Within r2SCAN, an O atom (bonded to 3 In and 1 Ga; 3.12 Å from the defect) at an O vacancy (charge +2; the missing O was bonded to 1 In, 1 Ga and 1 Zn; nearest metals In at 2.5 Å, Zn at 2.7 Å, Ga at 2.8 Å, Zn at 3.0 Å and In at 3.1 Å) in low-density amorphous InGaZnO4 (5.24 g/cm³) (remark: not checked against measurements; a learned potential made the glass; without the cell's charged background, about 0.2 eV higher per unit of positive charge; with the core hole its sign may differ) is found to have an initial-state O 1s binding energy relative to the average for oxygen in the defect-free film of 0.73 eV and an initial-state contribution to the O 1s binding energy shift, referenced to the same atom with no defect present of 0.38 eV.

an O vacancy close to the interface of polar 4H-SiC surfaces with nitrided SiO2 (0.9 Å into the amorphous SiO2 from interface 1, the Si face, (0001), of 4H-SiC against nitrided SiO2, at a site bonded to 2 Si, Fermi level at the VBM of 4H-SiC, against O2 molecules) was studied in HISS (remark: one site in one model; not checked against measurements), where its defect formation energy E_f for q = +2 equals 4.53 eV, its defect formation energy E_f for q = +1 equals 5.33 eV and its defect formation energy E_f for q = 0 equals 5.68 eV.